crystal	symmetry	system	method	result
hexagonal PtSnS2Se2	P-6m2	-	optB86b-vdW	softest optical mode frequency at q = 0 (negative if unstable) 22.27 cm-1
tetragonal Hf3Se2	I4/mmm	uniaxial strain ∥ [110]: +1.5%	r²SCAN+D3(BJ)	softest optical mode frequency at q = 0 (negative if unstable) 71.54 cm-1
tetragonal GaIn4As4Sb	I-4m2	(001) in-plane biaxial strain of +1.5%	PBEsol	softest optical mode frequency at q = 0 (negative if unstable) 35.11 cm-1
orthorhombic CoSi	Pnma	uniaxial strain ∥ [010]: -0.5%	PBEsol	softest optical mode frequency at q = 0 (negative if unstable) 142.7 cm-1
tetragonal Al2GaN3	I-4m2	-	PBEsol	softest optical mode frequency at q = 0 (negative if unstable) 210.6 cm-1; average lattice thermal conductivity at 300 K 118.5 W/mK; lattice thermal conductivity κ⊥ (normal to c) at 300 K 142.1 W/mK; average lattice thermal conductivity of the isotopically pure crystal at 300 K 124.0 W/mK
orthorhombic Al2Ga2As3Sb	Amm2	-	r2SCAN	softest optical mode frequency at q = 0 (negative if unstable) 52.48 cm-1; average lattice thermal conductivity at 300 K 29.49 W/mK; average lattice thermal conductivity of the isotopically pure crystal at 300 K 30.05 W/mK
triclinic W8TaZr	P-1	-	PET-MAD-S 1.6 (machine-learned potential)	softest optical mode frequency at q = 0 (negative if unstable) 113.7 cm-1
monoclinic CdLiNaO2	C2/m	(001) in-plane biaxial strain of +2.25%	PBEsol	softest optical mode frequency at q = 0 (negative if unstable) 47.56 cm-1
tetragonal NiRu2Ti	P4/mmm	-	PBEsol	softest optical mode frequency at q = 0 (negative if unstable) 147.9 cm-1
tetragonal TiTaGe	I4/mmm	-	PBEsol	softest optical mode frequency at q = 0 (negative if unstable) 83.84 cm-1
tetragonal CdPt5	P4/mmm	-	HSE06	softest optical mode frequency at q = 0 (negative if unstable) 36.83 cm-1
VPt	P4/mmm	-	PET-OMat-S (machine-learned potential)	softest optical mode frequency at q = 0 (negative if unstable) 166.9 cm-1